Relaxed structures from a DFT study of Pd on Zn's site in MgZn3Se4 (P-43m)

They can include metastable forms and reference structures, such as a clean host or a free molecule. Learned potentials proposed many of the starting structures, and made any amorphous part.

A periodic cell (Mg6PdSe24Zn17, charge +3, net moment 1 μB), relaxed in DD-RSH-CAM:
48
Lattice="-5.7376 -5.7376 5.7376 -5.7376 5.7376 5.7376 -5.7376 0 -11.4751" pbc="T T T"
Se -7.193 -1.456 -9.998
Se -7.311 1.601 -7.301
Se -10.015 -1.456 -7.186
Zn -8.475 -2.749 -5.814
Mg -5.667 0.082 -5.805
Mg -11.541 -5.654 -5.661
Mg -11.48 -0.045 -5.711
Zn -8.735 2.989 -5.653
Se -7.106 -1.406 -4.334
Se -10.041 1.437 -4.283
Se -9.905 -4.128 -4.15
Se -13.029 -1.582 -4.127
Zn -8.485 0.079 -3
Pd -11.48 -2.874 -2.86
Zn -2.864 -0.016 -2.867
Zn -11.474 2.881 -2.864
Zn -5.73 2.864 -2.838
Zn -14.463 0.079 -2.732
Se -9.924 -1.586 -1.6
Se -4.26 -1.463 -1.463
Se -7.223 1.461 -1.459
Se -10.015 4.28 -1.467
Se -12.909 1.44 -1.446
Mg -11.473 -0.045 -0.019
Mg -5.751 -0.022 -0.034
Zn -8.607 2.873 0.019
Zn -8.479 -3.006 0.079
Se -9.994 1.402 1.415
Se -10.018 -4.258 1.475
Se -12.933 -1.458 1.461
Se -7.205 -1.455 1.45
Se -4.363 1.475 1.483
Se -7.208 4.272 1.47
Zn -2.976 -0.06 2.741
Zn -5.737 -2.873 2.843
Zn -11.388 2.874 2.819
Zn -8.603 -0.006 2.872
Zn -5.815 2.874 2.924
Zn -14.23 -0.062 3.006
Se -7.188 -4.255 4.27
Se -10.005 -1.453 4.293
Se -7.211 1.404 4.327
Se -12.843 1.477 4.259
Se -4.369 4.333 4.343
Zn -8.728 -3.005 5.663
Zn -8.597 2.874 5.722
Mg -11.458 -0.021 5.779
Se -9.986 1.464 7.199

A periodic cell (Mg6PdSe24Zn17, charge +2, net moment 2 μB), relaxed in DD-RSH-CAM:
48
Lattice="-5.7376 -5.7376 5.7376 -5.7376 5.7376 5.7376 -5.7376 0 -11.4751" pbc="T T T"
Se -7.188 -1.447 -10.004
Se -9.982 -1.435 -7.222
Se -7.248 1.601 -7.205
Zn -8.498 -2.781 -5.831
Mg -5.68 0.056 -5.759
Mg -11.462 -0.039 -5.746
Zn -8.719 2.961 -5.642
Se -9.98 -4.145 -4.279
Se -7.144 -1.434 -4.318
Se -10.042 1.42 -4.267
Pd -11.478 -2.849 -2.861
Zn -8.556 -0.001 -2.937
Zn -2.869 -0.03 -2.872
Zn -11.477 2.876 -2.868
Zn -14.398 -0.003 -2.797
Zn -5.764 2.864 -2.847
Se -7.146 -4.261 -1.468
Se -4.265 -1.47 -1.454
Se -12.912 1.423 -1.47
Se -7.236 1.437 -1.465
Se -10.027 4.293 -1.473
Se -9.972 -1.572 -1.45
Mg -11.494 -0.029 0.019
Mg -5.748 -0.016 -0.024
Zn -8.616 2.871 -0.005
Zn -8.5 -2.976 0.099
Se -10.002 1.426 1.428
Se -10.022 -4.266 1.494
Se -7.183 -1.454 1.468
Se -12.97 -1.436 1.489
Se -4.333 1.472 1.464
Se -7.21 4.265 1.454
Zn -5.709 -2.875 2.843
Zn -2.9 0.014 2.778
Zn -11.415 2.869 2.842
Zn -8.607 -0.007 2.869
Zn -5.797 2.863 2.893
Zn -14.316 0.019 2.953
Se -7.189 -4.268 4.239
Se -10.03 -1.454 4.272
Se -7.208 1.419 4.313
Se -4.339 4.299 4.315
Zn -8.713 -2.985 5.633
Zn -8.597 2.87 5.739
Mg -5.795 -5.687 5.755
Mg -11.47 -0.013 5.761
Se -7.253 -1.592 7.209
Se -9.976 1.435 7.201

A periodic cell (Mg6PdSe24Zn17, charge +1, net moment 3 μB), relaxed in DD-RSH-CAM with forces of up to 0.17 eV/Å left:
48
Lattice="-5.7376 -5.7376 5.7376 -5.7376 5.7376 5.7376 -5.7376 0 -11.4751" pbc="T T T"
Se -7.207 1.47 -7.208
Zn -8.582 -2.829 -5.755
Mg -11.458 0.003 -5.742
Mg -5.695 0.002 -5.74
Zn -8.637 2.908 -5.719
Se -10.015 -4.26 -4.259
Se -12.947 -1.473 -4.262
Se -7.176 -1.452 -4.293
Se -10.017 1.461 -4.282
Pd -11.481 -2.864 -2.863
Zn -8.574 0.022 -2.914
Zn -2.87 -0.008 -2.87
Zn -11.477 2.872 -2.868
Zn -5.734 2.866 -2.859
Zn -14.377 0.022 -2.825
Se -7.181 -4.276 -1.47
Se -10.007 -1.471 -1.475
Se -4.278 -1.458 -1.459
Se -12.936 1.463 -1.453
Se -7.205 1.453 -1.465
Se -10.014 4.269 -1.462
Zn -8.574 -2.911 0.019
Mg -11.496 0.003 0.006
Mg -5.741 -0.006 -0.007
Mg -0.044 0.004 0.006
Zn -8.602 2.864 0.005
Se -10.014 1.444 1.443
Se -10.016 -4.271 1.465
Se -12.937 -1.459 1.462
Se -7.204 -1.458 1.453
Se -4.296 1.462 1.468
Se -7.2 4.278 1.459
Zn -2.894 -0.019 2.826
Zn -5.741 -2.872 2.858
Zn -14.322 -0.018 2.909
Zn -8.607 -0.001 2.867
Zn -11.451 2.866 2.859
Zn -5.762 2.866 2.877
Se -7.198 -4.272 4.271
Se -10.012 -1.456 4.284
Se -4.28 -1.459 4.276
Se -7.2 1.443 4.293
Se -4.304 4.288 4.293
Zn -8.639 -2.911 5.715
Mg -11.476 -0.006 5.745
Zn -8.612 2.864 5.73
Se -10.009 1.453 7.2
Se -7.202 4.268 7.2

A periodic cell (Mg6PdSe24Zn17, net moment 2 μB), relaxed in DD-RSH-CAM:
48
Lattice="-5.7376 -5.7376 5.7376 -5.7376 5.7376 5.7376 -5.7376 0 -11.4751" pbc="T T T"
Se -7.21 -1.421 -9.994
Se -7.342 1.492 -7.128
Zn -8.512 -2.83 -5.794
Mg -5.736 0.06 -5.784
Mg -11.479 -5.68 -5.69
Mg -11.499 -0.044 -5.683
Zn -8.702 2.906 -5.683
Se -9.858 -4.261 -4.353
Se -7.139 -1.433 -4.304
Se -12.96 -1.502 -4.203
Se -10.052 1.448 -4.25
Pd -11.477 -3.04 -2.883
Zn -8.588 -0.015 -2.9
Zn -2.868 0 -2.867
Zn -11.475 2.898 -2.87
Zn -5.721 2.855 -2.879
Zn -14.373 -0.006 -2.833
Se -7.157 -4.275 -1.465
Se -10.009 -1.51 -1.531
Se -4.274 -1.459 -1.457
Se -12.898 1.451 -1.49
Se -7.206 1.46 -1.478
Se -10.005 4.316 -1.479
Mg -11.46 -0.044 -0.051
Zn -8.587 -2.87 -0.025
Mg -5.753 -0.002 -0.013
Zn -8.616 2.877 -0.017
Se -9.994 -4.272 1.441
Se -12.908 -1.479 1.444
Se -10.017 1.438 1.422
Se -7.204 -1.458 1.459
Se -4.319 1.461 1.465
Se -7.204 4.277 1.458
Zn -11.448 2.867 2.845
Zn -5.757 -2.876 2.88
Zn -14.277 0 2.855
Zn -8.609 0.009 2.869
Zn -2.93 0.007 2.886
Zn -5.766 2.865 2.891
Se -7.218 -4.269 4.299
Se -10.017 -1.457 4.278
Se -4.305 -1.472 4.298
Se -7.2 1.438 4.315
Se -4.342 4.302 4.304
Zn -8.631 -2.868 5.761
Mg -11.464 -0.001 5.754
Zn -8.598 2.879 5.754
Se -10.013 1.466 7.217

A periodic cell (Mg6PdSe24Zn17, charge -1, net moment 1 μB), relaxed in DD-RSH-CAM:
48
Lattice="-5.7376 -5.7376 5.7376 -5.7376 5.7376 5.7376 -5.7376 0 -11.4751" pbc="T T T"
Se -7.203 -1.412 -9.989
Zn -8.634 0.046 -8.565
Se -10.011 -1.463 -7.177
Se -7.324 1.475 -7.098
Zn -8.513 -2.871 -5.793
Mg -5.749 0.065 -5.773
Mg -11.468 -5.674 -5.701
Mg -11.515 -0.056 -5.695
Zn -8.701 2.866 -5.687
Se -9.888 -4.266 -4.383
Se -7.149 -1.442 -4.294
Se -10.058 1.42 -4.233
Pd -11.478 -3.007 -2.873
Zn -2.87 -0.013 -2.868
Zn -11.475 2.882 -2.87
Zn -5.752 2.859 -2.914
Zn -8.614 -0.062 -2.845
Se -12.893 1.42 -1.507
Se -7.2 1.468 -1.48
Se -10.013 4.327 -1.486
Se -7.167 -4.271 -1.447
Se -9.944 -1.503 -1.411
Se -4.278 -1.464 -1.444
Zn -8.554 -2.841 0.033
Mg -11.44 -0.054 -0.04
Mg -5.755 0.006 -0.007
Zn -8.622 2.885 -0.036
Se -12.943 -1.466 1.441
Se -10.017 1.464 1.435
Se -4.311 1.465 1.448
Se -7.202 4.272 1.447
Se -9.989 -4.282 1.457
Se -7.158 -1.447 1.509
Zn -14.318 0.046 2.826
Zn -5.724 -2.878 2.915
Zn -8.609 0.025 2.87
Zn -11.467 2.869 2.857
Zn -5.748 2.867 2.881
Se -10.058 -1.445 4.232
Se -7.225 -4.282 4.28
Se -7.199 1.462 4.305
Se -4.331 4.295 4.294
Zn -8.662 -2.844 5.704
Mg -11.464 0.006 5.748
Zn -8.593 2.886 5.772
Se -7.272 -1.507 7.151
Se -10.015 1.467 7.217
Zn -8.601 -0.061 8.583

A periodic cell (Mg6PdSe24Zn17, charge -2), relaxed in DD-RSH-CAM:
48
Lattice="-5.7376 -5.7376 5.7376 -5.7376 5.7376 5.7376 -5.7376 0 -11.4751" pbc="T T T"
Zn -8.615 0 -8.519
Se -7.235 1.443 -7.2
Se -10.037 -1.493 -7.149
Mg -5.774 0.041 -5.794
Zn -8.611 2.8 -5.785
Mg -11.446 -5.696 -5.678
Zn -8.604 -2.935 -5.693
Mg -11.505 -0.047 -5.667
Se -9.968 -4.304 -4.281
Se -7.171 -1.45 -4.284
Se -10.023 1.455 -4.257
Pd -11.471 -2.857 -2.888
Zn -5.762 -2.867 -2.868
Zn -2.869 0.004 -2.869
Zn -11.475 2.864 -2.869
Zn -8.612 -0.026 -2.834
Se -7.196 -4.294 -1.459
Se -4.28 -1.461 -1.452
Se -12.929 1.456 -1.481
Se -7.161 1.488 -1.474
Se -10.004 4.293 -1.473
Se -9.959 -1.441 -1.446
Mg -11.45 -0.046 -0.067
Zn -8.607 -2.813 -0.033
Mg -5.746 0.007 0.008
Zn -8.618 2.867 -0.024
Se -9.988 -4.294 1.428
Se -12.916 -1.498 1.413
Se -7.182 -1.451 1.495
Se -1.474 -1.445 1.476
Se -4.281 1.442 1.46
Se -10.035 1.469 1.452
Se -7.198 4.275 1.454
Zn -11.454 -2.871 2.811
Zn -14.332 -0.005 2.785
Zn -5.761 -2.867 2.927
Zn -8.609 0.03 2.87
Zn -5.715 2.868 2.868
Se -10.037 -1.45 4.245
Se -7.227 -4.292 4.31
Se -7.182 1.469 4.287
Se -4.31 4.288 4.287
Mg -11.471 0.009 5.734
Zn -8.609 -2.815 5.769
Zn -8.596 2.868 5.76
Se -7.266 -1.437 7.184
Se -10.056 1.492 7.211
Zn -8.609 -0.021 8.574

A periodic cell (Mg6PdSe24Zn17, charge +4), relaxed in DD-RSH-CAM:
48
Lattice="-5.7376 -5.7376 5.7376 -5.7376 5.7376 5.7376 -5.7376 0 -11.4751" pbc="T T T"
Se -7.282 1.598 -7.347
Se -10.015 -1.446 -7.18
Zn -8.501 -2.744 -5.795
Mg -5.68 0.079 -5.784
Mg -11.483 -0.032 -5.718
Zn -8.734 2.988 -5.661
Se -7.132 -1.407 -4.316
Se -10.042 1.439 -4.279
Se -12.934 4.272 -4.265
Se -9.983 -4.106 -4.087
Zn -8.493 0.089 -2.983
Zn -2.877 0.002 -2.864
Zn -11.488 2.864 -2.856
Pd -11.496 -2.775 -2.83
Zn -5.761 2.886 -2.844
Zn -14.469 0.074 -2.737
Se -9.894 -1.584 -1.555
Se -7.134 -4.249 -1.48
Se -4.265 -1.455 -1.459
Se -10.038 4.275 -1.452
Se -12.935 1.441 -1.432
Se -7.234 1.48 -1.446
Mg -11.49 -0.03 0.004
Mg -5.757 -0.015 -0.03
Zn -8.621 2.874 0.04
Zn -8.468 -3.005 0.124
Se -10.006 1.411 1.429
Se -10.039 -4.249 1.488
Se -12.963 -1.443 1.465
Se -7.201 -1.445 1.475
Se -4.356 1.492 1.494
Se -7.223 4.281 1.475
Zn -2.973 -0.072 2.735
Zn -11.405 2.883 2.822
Zn -5.725 -2.863 2.856
Zn -8.609 0.018 2.876
Zn -5.818 2.889 2.931
Zn -14.27 -0.06 3.016
Se -7.191 -4.252 4.264
Se -10.021 -1.439 4.276
Se -7.212 1.412 4.322
Se -4.368 4.335 4.343
Zn -8.756 -3.002 5.624
Zn -8.605 2.869 5.709
Mg -5.818 -5.656 5.808
Mg -11.472 -0.016 5.782
Se -9.988 1.472 7.196
Se -7.329 -1.595 7.312

A periodic cell (Mg6PdSe24Zn17, charge +2), relaxed in DD-RSH-CAM:
48
Lattice="-5.7376 -5.7376 5.7376 -5.7376 5.7376 5.7376 -5.7376 0 -11.4751" pbc="T T T"
Se -7.211 -1.428 -9.982
Se -7.397 1.623 -7.279
Se -10.027 -1.467 -7.165
Mg -5.687 0.138 -5.866
Zn -8.444 -2.76 -5.816
Mg -11.51 -0.098 -5.653
Zn -8.773 2.98 -5.657
Mg -11.529 -5.601 -5.609
Se -7.065 -1.378 -4.372
Se -10.061 1.429 -4.273
Se -9.813 -4.123 -4.188
Se -13.059 -1.602 -4.075
Zn -8.492 0.045 -3.008
Pd -11.48 -2.979 -2.88
Zn -2.867 -0.007 -2.869
Zn -11.478 2.892 -2.868
Zn -5.724 2.859 -2.858
Zn -14.468 0.051 -2.729
Se -9.91 -1.616 -1.661
Se -4.26 -1.471 -1.471
Se -12.895 1.431 -1.463
Se -7.227 1.46 -1.483
Se -10.004 4.308 -1.491
Mg -11.448 -0.099 -0.084
Zn -8.489 -2.988 0.023
Mg -5.77 -0.029 -0.049
Zn -8.618 2.876 -0.003
Se -10.006 -4.257 1.448
Se -12.924 -1.472 1.433
Se -7.213 -1.465 1.442
Se -10.003 1.384 1.384
Se -4.404 1.46 1.473
Se -7.214 4.265 1.471
Zn -3.009 -0.033 2.78
Zn -11.389 2.87 2.795
Zn -5.752 -2.873 2.858
Zn -8.608 -0.009 2.868
Zn -5.822 2.868 2.939
Zn -14.198 -0.04 2.964
Se -7.207 -4.252 4.291
Se -10.005 -1.465 4.294
Se -12.807 1.463 4.263
Se -7.211 1.385 4.35
Se -4.418 4.358 4.373
Zn -8.724 -2.983 5.715
Zn -8.594 2.878 5.738
Mg -11.445 -0.028 5.787
Se -9.991 1.467 7.218

A periodic cell (Mg6PdSe24Zn17, charge +1, net moment 1 μB), relaxed in DD-RSH-CAM:
48
Lattice="-5.7376 -5.7376 5.7376 -5.7376 5.7376 5.7376 -5.7376 0 -11.4751" pbc="T T T"
Se -7.184 -1.376 -9.988
Se -7.376 1.635 -7.067
Zn -8.426 -2.757 -5.894
Mg -5.72 0.114 -5.756
Mg -11.49 -5.624 -5.711
Mg -11.479 -0.085 -5.69
Zn -8.783 2.986 -5.574
Se -9.832 -4.11 -4.403
Se -7.125 -1.413 -4.316
Se -12.898 -1.654 -4.187
Se -10.078 1.42 -4.226
Pd -11.474 -3.229 -2.867
Zn -8.616 -0.064 -2.906
Zn -2.866 -0.012 -2.865
Zn -11.473 2.921 -2.865
Zn -14.333 -0.063 -2.823
Zn -5.763 2.864 -2.839
Se -10.054 -1.651 -1.538
Se -4.26 -1.468 -1.45
Se -12.868 1.42 -1.505
Se -7.259 1.43 -1.479
Se -10.026 4.362 -1.479
Se -7.129 -4.248 -1.447
Zn -8.554 -2.916 0.037
Mg -11.469 -0.083 -0.035
Mg -5.756 -0.004 -0.027
Zn -8.629 2.891 -0.023
Se -10.009 1.42 1.405
Se -10.008 -4.249 1.494
Se -7.191 -1.453 1.46
Se -12.959 -1.425 1.5
Se -4.342 1.487 1.454
Se -7.211 4.267 1.459
Zn -5.706 -2.871 2.847
Zn -2.908 0.083 2.841
Zn -11.417 2.869 2.833
Zn -8.605 0.005 2.873
Zn -14.3 0.083 2.906
Zn -5.791 2.865 2.911
Se -4.25 -1.424 4.25
Se -7.2 -4.248 4.25
Se -10.02 -1.452 4.288
Se -7.198 1.417 4.342
Se -4.352 4.324 4.323
Zn -8.656 -2.917 5.706
Mg -11.456 -0.002 5.774
Zn -8.579 2.891 5.767
Se -9.95 1.432 7.223
